DFT results

We ran DFT (r2SCAN) on Nb$_4$N$_3$ [Fmmm] and found that its calculated band gap is 0.00 eV. Measurements on Nb4N3 (tetragonal, I4/mmm) find a band gap of 0 eV (a metal, no gap).

When InAlSb$_2$ [P3m1] is calculated with DFT (PBEsol), the bulk modulus is 48 GPa.

We ran MS1 on C substituting for N in InGa3N2As2 [Cmm2] (1 in 8) and found that its density of states within about 0.4 eV of the Fermi level is 0.141 states/eV per atom.

We ran DFT (LDA) on the (010) Rb$_2$CdZn$_2$S$_4$ surface [C2/m] (5.8 Å thick film) (remark: doubtful: it includes the strain energy of another functional's geometry) and found that its surface energy is 0.72 J/m2.

When PdInPb [Ima2] is calculated with DFT (r2SCAN), the density of states within about 0.4 eV of the Fermi level is 0.367 states/eV per atom, the shear modulus (Hill average) is 28.26 GPa, the Young's modulus (Hill average) is 75.87 GPa, the energy of mixing from PdIn2 and PdPb2 in the I4/mcm structure is 4.799 meV/atom, the Poisson's ratio (Hill average) is 0.343 and the longitudinal speed of sound in a polycrystal is 3.297 km/s.

When a neutral Br vacancy (site 1 of 2) in KNaSr2Br6 [R3] (30-atom cell) is calculated with DFT (PBEsol), the calculated widest gap near the Fermi level is 3.380 eV and the calculated gap between filled and empty levels is 0.167 eV.

We ran DFT (r2SCAN) on Li$_8$SO$_3$ [Pm$\bar{3}$m] (remark: doubtful: it includes the strain energy of another functional's geometry) and found that its energy of mixing from Li2S and Li2O in the Fm-3m structure is 121.6 meV/atom.

When Ga$_7$HgP$_4$As$_4$ [P1] (pair in the close arrangement) is calculated with PET-OMat-S (machine-learned potential), the interaction energy of the pair (negative for attraction) is -0.095 eV.